Computed values

At the r²SCAN level, Hf on Al's site in α-Al2O3 (R-3c) (neutral, 1 unpaired electron) shows a distance between Hf and its 3 nearest O neighbours of 2.01 Å, a Hf–O bond-stretching force constant (3 nearest O neighbours) of 11.9 eV/Å², a d(Hf–O) for the 4th–6th nearest O atoms of 2.18 Å and a radial spring constant between hafnium and the 4th to 6th closest oxygen atoms of 7.1 eV/Å².